Simulation summary

Within DFT (r2SCAN), the La1 Ru1 Zn1(10-10) surface (space group P-62m) (film 6.0 angstroms in thickness) is found to have a work function of 2.8 eV.

A neutral tellurium vacancy defect (Vac$_{\mathrm{Te}}$) in Hg4 S1 Se1 Te2 (space group I-42m) (supercell size: 32 atoms, reference: pure elements) was studied in mBEEF (remark: doubtful: it includes the strain energy of another functional's geometry), where its defect formation energy equals 2.8 eV.

Indium at the gallium position (In$_{\mathrm{Ga}}$) in Al3 Ga2 Mg2 (space group C2/m) (substitution level 1/8) was studied in DFT (PBEsol), where its density of states within about 0.4 eV of the Fermi level equals 0.313 states/eV per atom.

The (100) surface of YPt2Cu (space group I4/mmm) (8.2 Å film) was studied in DFT (r2SCAN), where its density of states within about 0.2 eV of the Fermi level equals 0.394 states/eV per atom.